DFT results

crystal & space group & functional & DOS near E$_F$ (about ±0.2 eV) [states/eV per atom] \\
\hline
TaNb2VN4 & R3m & LDA & 0.607 \\